{"compound": "ZrAgInSn", "space_group": "No. 47", "method": "MS-PBEl", "remark": "doubtful: it includes the strain energy of another functional's geometry", "ZrAgIn2–ZrAgSn2 mixing energy (P4/mmm endmembers as reference) [meV atom⁻¹]": -16.85}